{"compound": "corundum (Al₂O₃)", "system": "chlorine–zirconium complex (Cl_O–Zr_Al), charge 0, spin 1, about C1 symmetry, nucleus: Al with 6 O at 1.82 to 2.00 Å, 3.72 Å from the atom with the most spin", "method": "DD-PBE0 on HSE06 geometries", "remark": "the ground state is unsure", "quadrupole coupling constant C_Q(²⁷Al) [MHz]": -3.95, "Voronoi atomic spin population ρ [electrons]": 0.004}
{"compound": "wurtzite AlN", "space_group": "P6₃mc", "system": "hafnium–hydrogen complex (Hf_Al–Hᵢ), charge -1, spin 1/2, about C1 symmetry, nucleus: Al with 4 N at 1.87 to 1.90 Å, 5.38 Å from the atom with the most spin", "method": "DD-PBE0 on HSE06 geometries", "quadrupole coupling constant C_Q(²⁷Al) [MHz]": 2.52, "Voronoi atomic spin population ρ [electrons]": 0.009}